According to PBEsol on HSE06 geometries, Ga on Si's site next to Ga on Si's site in diamond cubic Si in Fd-3m (charge -1, spin 1/2, about D3d symmetry, nucleus: Si with 4 Si at 2.35 to 2.36 Å, 5.87 Å from the atom with the most spin, mean of 6 alike) has a spin-up minus spin-down electron count in the atom's Voronoi cell of 0.013 electrons.
According to PBEsol on HSE06 geometries, a substitutional Al impurity at the Si site (Al(Si)) in α-quartz SiO₂ (charge 0, spin 1/2, about C1 symmetry, nucleus: Si with 4 O at 1.59 to 1.67 Å, 1.67 Å from the atom with the most spin) (remark: HSE06, which gave the structure, may spread the hole too far) has a spin-up minus spin-down electron count in the atom's Voronoi cell of -0.005 electrons.
At the DD-PBE0 on HSE06 geometries level, a substitutional Fe impurity at the Si site (Fe(Si)) in beta-Si₃N₄ (charge +1, spin 5/2, about Cs symmetry, nucleus: Si with 4 N at 1.71 to 1.76 Å, 3.23 Å from the atom with the most spin) (remark: a state with opposed spins is lower; not HSE06's ground state) shows a spin-up minus spin-down electron count in the atom's Voronoi cell of 0.009 electrons.
According to PBEsol on HSE06 geometries, a substitutional B impurity at the C site adjacent to a substitutional F impurity at the C site (B(C)–F(C)) in 4H-SiC (4H polytype, charge +1, spin 1/2, on the quasi-cubic site of C and the quasi-cubic site of C, about C1 symmetry, nucleus: Si with 4 C at 1.87 to 1.90 Å, 3.12 Å from the atom with the most spin) (remark: this charge is never the stable one) has a spin-up minus spin-down electron count in the atom's Voronoi cell of 0.018 electrons.
At the PBEsol on HSE06 geometries level, a substitutional Fe impurity at the Hf site (Fe(Hf)) in monoclinic HfO₂ in P2₁/c, #14 (charge -1, spin 5/2, about C1 symmetry, nucleus: Hf with 7 O at 2.02 to 2.26 Å, 3.81 Å from the atom with the most spin) shows a spin-up minus spin-down electron count in the atom's Voronoi cell of 0.013 electrons.